r2SCAN and r2SCAN+rVV10 gives tetragonal SnIn2Te4 (I-4) a static dielectric constant ε0 of 30.5.
r2SCAN meta-GGA gives monoclinic Zr4MgO9 (C2/m) (at 600 K) a lattice thermal conductivity of 3.6 W m⁻¹ K⁻¹, a lattice thermal conductivity κ_pure of isotopically pure material of 3.6 W m⁻¹ K⁻¹, a lattice thermal conductivity κL for 100 nm grains of 3.2 W m⁻¹ K⁻¹, a phonon thermal diffusivity Dph of 1.1 mm²/s, a ρc_v of 3.24 MJ/(m³ K) and a heat-capacity-weighted phonon–phonon linewidth in per cent of frequency of 5.7.
r2SCAN meta-GGA gives triclinic KCa2(HPO4)(H2PO4)3·2H2O (P1) (remark: without LO-TO splitting) a highest-frequency Γ mode without LO–TO splitting of 3621 1/cm.
r2SCAN+U and HSE06 predicts that orthorhombic Mn3Ba4O10 (Cmce) has a highest LO frequency of the IR-active modes of 752 1/cm.
r2SCAN+U predicts that CoMn2O4 (I41/amd) (at 300 K) has a lattice thermal conductivity of 20 W m⁻¹ K⁻¹, a lattice thermal conductivity κ_pure of isotopically pure material of 20 W m⁻¹ K⁻¹, a lattice thermal conductivity κL for 100 nm grains of 9.9 W m⁻¹ K⁻¹, a phonon thermal diffusivity Dph of 6.8 mm²/s, a ρc_v of 2.91 MJ/(m³ K) and a heat-capacity-weighted phonon–phonon linewidth in per cent of frequency of 1.3.
r2SCAN+SOC gives conduction electrons in monoclinic AuAsO4 (C2/c) a thermoelectric power at 900 K and a carrier density of 1e+18 cm⁻³ of -834 uV/K, a thermoelectric power at 900 K and a carrier density of 1e+19 cm⁻³ of -635 uV/K, a thermoelectric power at 900 K and a carrier density of 1e+20 cm⁻³ of -437 uV/K and a thermoelectric power at 900 K and a carrier density of 1e+21 cm⁻³ of -238 uV/K.
r2SCAN meta-GGA predicts that Sr3Al2P4 (C2/c) (at 600 K) has a frequency below which phonons contribute 50% of κL in 100 nm grains of 47 1/cm and a frequency below which phonons contribute 90% of κL in 100 nm grains of 175 1/cm.
r2SCAN and r2SCAN+rVV10 predicts that triclinic AlInZnTe3Se (P1) has a highest LO frequency of the IR-active modes of 350 1/cm.
r2SCAN+rVV10 predicts that γ-SeO2 (Pmc2_1) has a phonon free energy Fph(50 K) of 67 meV atom⁻¹, a phonon free energy Fph(100 K) of 64 meV atom⁻¹, a phonon free energy Fph(200 K) of 52 meV atom⁻¹, a phonon free energy Fph(298 K) of 32 meV atom⁻¹, a phonon free energy Fph(600 K) of -65 meV atom⁻¹ and a phonon free energy Fph(1000 K) of -248 meV atom⁻¹.
r2SCAN+U gives rhombohedral FeNiO3 (R3) a specific heat capacity at constant volume cV (T = 298 K) of 0.585 J/g·K.
r2SCAN+rVV10 predicts that monoclinic CeSe2S (P2_1/m) has an rms displacement of S along the a axis at 298 K of 0.093 Å, a root-mean-square displacement of sulfur atoms along b at 298 K of 0.100 Å and an rms displacement of S along c at 298 K of 0.110 Å.
r2SCAN+U predicts that orthorhombic InFeMgO4 (Imma) has a mean on-site interatomic force constant (IFC) for Mg of 160 N/m, a mean on-site interatomic force constant (IFC) for Fe of 288 N/m, a mean on-site interatomic force constant (IFC) for In of 309 N/m and a mean on-site interatomic force constant (IFC) for O of 195 N/m.
r2SCAN+rVV10 gives Y2C electride (R-3m) (at 300 K) a phonon frequency below which 50% of the heat is carried of 77 1/cm and a phonon frequency below which 90% of the heat is carried of 145 1/cm.
r2SCAN meta-GGA gives monoclinic SrBa2TeO6 (C2/m) an E_hull of 0.0 meV atom⁻¹, an E_coh of 5.08 eV/atom, a crystallographic density Dx of 6.12 g cm⁻³ and a DFT+SOC formation energy of -2.555 eV/atom.
HSE06+SOC gives holes in TaAs (I41md) a peak thermoelectric power factor per relaxation time at 300 K of 12 ×10¹⁰ W/(m K² s), a peak thermoelectric power factor per relaxation time at 600 K of 16 ×10¹⁰ W/(m K² s) and a peak thermoelectric power factor per relaxation time at 900 K of 29 ×10¹⁰ W/(m K² s).
r2SCAN meta-GGA predicts that monoclinic TiCu2Se3 (C2/m) has a highest LO frequency of the IR-active modes of 328 1/cm.